DFT results

[MS2] ordered Ba0.5Sr0.5Po [P4/mmm]: E_mix (ref. BaPo and SrPo, both Fm-3m) = 17.72 meV atom⁻¹